First-principles data

Al self-diffusion along the Σ11 (332)[1-10] symmetric tilt grain boundary in fcc Al | PBEsol (remark: the same calculation in r2SCAN missed its lab check) | E<sub>m</sub>(V_Al) along [1-10]: 0.30 eV | E<sub>m</sub>(V_Al) along [11-3]: 0.59 eV | E<sub>m</sub> of the Al self-interstitial along [1-10]: 0.39 eV
the gas-phase ion-pair formation e⁻ + AlH2(SiMe3) → AlH(SiMe3)⁺ + H⁻ + e⁻ | CCSD(T)//ωB97X-D3(BJ) (remark: not checked against measurements) | thermochemical threshold at 0 K: 8.83 eV